InLaSi2 (P-3m1, no. 164)
functional: HSE06
incompressibility: 70 GPa

ordered W0.8Mo0.2C (P-6m2, no. 187)
functional: PBEsol
incompressibility: 402 GPa

Y3OsZn2 (P4/mmm)
functional: PET-OMat-S (machine-learned potential)
incompressibility: 71 GPa

Sc2AsPSe8 (C2, no. 5)
functional: SevenNet-0+D3(BJ) (machine-learned potential)
incompressibility: 29 GPa

Al3Ga2InSe3S3 (P31m, no. 157)
functional: LDA
incompressibility: 36 GPa

PbBaI (R-3m, no. 166)
functional: rVV10
incompressibility: 20 GPa

Bi2Ga3CuSe2 (P-4m2, no. 115)
functional: PET-OMat-S (machine-learned potential)
incompressibility: 43 GPa

TiSc2GeC (P4/mmm, no. 123)
functional: MACE-MPA-0 (machine-learned potential)
incompressibility: 103 GPa

SnCuHf (F-43m, no. 216)
functional: PET-OMat-S (machine-learned potential)
incompressibility: 103 GPa

Au4In2SnBi3Sb2 (I-42m)
functional: PBEsol
incompressibility: 78 GPa

ordered SrCuP0.5As0.5 (P-6m2, no. 187)
functional: PBEsol
incompressibility: 69 GPa

Na2ZrF6 (disodium hexafluorozirconate) (P-62m, no. 189)
functional: PET-MAD-S 1.6 (machine-learned potential)
incompressibility: 70 GPa